Computed values

Formula	Symmetry	System	Functional	Remark	Result
ordered Cs<sub>0.6</sub>Rb<sub>0.4</sub>Br<sub>0.4</sub>I<sub>0.6</sub>	I4/mmm, #139	+2.4% uniaxial deformation along [001]	PBEsol	-	hole conductivity effective mass (directional harmonic mean) 1.074 m0; elastic strain energy 1.956 meV/atom; longitudinal stress in uniaxial tension (+) or compression (−) 0.520 GPa
ScGe2SbTe5	P3m1	-0.75% biaxial strain in the (0001) plane	r2SCAN	-	hole conductivity effective mass (directional harmonic mean) 0.081 m0
ordered Mg<sub>0.2</sub>Zn<sub>0.8</sub>O	I-4, #82	(001) biaxial strain, ε<sub>∥</sub> = +2%, ε<sub>⊥</sub> = 0	PBEsol	-	hole conductivity effective mass (directional harmonic mean) 0.524 m0; elastic strain energy 7.820 meV/atom; average in-plane normal stress (+ tensile, − compressive) 5.384 GPa
Al<sub>3</sub>Ga<sub>4</sub>N<sub>7</sub>	R3m, #160	-	mBJ	-	hole conductivity effective mass (directional harmonic mean) 0.778 m0
KScHf2O6	Amm2	at 5 GPa	r2SCAN	-	hole conductivity effective mass (directional harmonic mean) 1.726 m0
Al4Se3S	-	sheet	PBE+D3(BJ)	doubtful	hole conductivity effective mass (directional harmonic mean) 2.629 m0
Sn<sub>3</sub>PbBa<sub>2</sub>O<sub>9</sub>	P4/mmm, #123	+3% uniaxial deformation along [100]	r2SCAN	doubtful	hole conductivity effective mass (directional harmonic mean) 1.161 m0
Sc<sub>3</sub>B<sub>4</sub>N<sub>7</sub>	Cm, #8	under 2 GPa pressure	r²SCAN+rVV10	-	hole conductivity effective mass (directional harmonic mean) 0.978 m0
BiSb<sub>3</sub>S<sub>6</sub>	R3m, #160	-	r²SCAN+rVV10	-	hole conductivity effective mass (directional harmonic mean) 0.296 m0
gallium antimonate	P3<sub>1</sub>21, #152	-	PBE	doubtful	hole conductivity effective mass (directional harmonic mean) 6.401 m0
HfAl<sub>2</sub>PbO<sub>6</sub>	P4/mmm, #123	-	LDA (VWN)	doubtful	hole conductivity effective mass (directional harmonic mean) 0.473 m0
Ag<sub>2</sub>GeS<sub>3</sub>	Cmc2<sub>1</sub>, #36	-	rSCAN	-	hole conductivity effective mass (directional harmonic mean) 0.952 m0